α-cristobalite SiO2(101) with 4.9 single silanols per nm², reaction O-WCl4* + ZnEt2 → O-WEtCl3* + ZnEtCl (ligand swap with a co-reactant; following O-H* + WCl5 → O-WCl4* + HCl; the grafted W is bonded to one O and one OH of the surface), 1.63 nm² cell
functional: r2SCAN+rVV10
remark: not checked against measurements
binding energy before reaction (negative if bound): -0.80 eV
reaction energy ΔE, separated reactants → separated products: -0.64 eV
energy of the separated products relative to the separated reactants, at the best site found: -0.72 eV
reaction energy from separated reactants to adsorbed products, before desorption: -1.54 eV
desorption energy E_des (gaseous product): 0.90 eV